At the r²SCANh level, AuScO2 (space group No. 166) shows a calculated band gap Eg of 2.99 eV.
According to PBEsol, B3P2Sb (space group No. 115) (remark: doubtful: the gap is so narrow that the bands may be crossed or inverted) has a calculated band gap Eg of 0.08 eV.
At the HSE06 level, In2NiCa (space group No. 63) shows a calculated band gap Eg of 0.00 eV.
At the r2SCAN level, Rb3KI4 (space group Cmmm) (-2% biaxial strain in the (001) plane) shows a calculated band gap Eg of 4.48 eV.